Computed values

According to MACE-MPA-0 (machine-learned potential), Zr8NiRuGa2 in P422 has an enthalpy of formation of -0.40 eV per atom.
At the MACE-MPA-0 (machine-learned potential) level, Cu6GeSc2 in No. 12 (uniaxial [100] strain of +3%) shows a V/N of 14.9 Å³ per atom.
According to GGA-PBEsol, As4Co6Mg in No. 187 has a V/N of 12.5 Å³ per atom.
At the M06-SX level, GeSi3C3Sn in P3m1 (-3% uniaxial strain along [0001], other dimensions held) shows a DOS near EF (about ±0.4 eV) of 0.069 states/eV per atom.
At the GGA-PBEsol level, CuSc4MnSe8 in R3m shows an enthalpy of formation of -1.23 eV per atom.
According to r²SCAN, CoNiPd4Sn2 in No. 38 (in the AuPd4NiSn2 lattice) has a DOS near EF (about ±0.2 eV) of 0.485 states/eV per atom, a spin polarization near EF of -9.27 % and a largest single-site spin moment (m_max) of 1.909 Bohr magnetons.
According to CHGNet 0.3.0 (machine-learned potential), As2CdGe2P2Zn in No. 5 has a V/N of 23.4 Å³ per atom.
At the DD-RSH-CAM level, GeMg2S4 in No. 164 shows a calculated bandgap energy of 3.36 eV.
According to GGA-PBEsol, rock-salt KCl in Fm-3m has a unit cell dimension a of 6.247 Å, a density ρ of 2.031 g/cc and an average nearest-neighbor distance of 3.124 Å. Experimentally, it has a = 6.29 Å (300 K) and a density of 1.98 g/cm³ (sylvine).
According to HSE, AgH4Rb3 in No. 44 has a calculated bandgap energy of 3.07 eV.
At the PET-OMat-S (machine-learned potential) level, CaFeGe2 in No. 63 (remark: doubtful: it relaxed to a cell whose proportions differ from the given one's by over 8%) shows an enthalpy of formation of -0.31 eV per atom.
At the r²SCAN level, NbTaZn6 in No. 123 shows an enthalpy of formation of -0.15 eV per atom.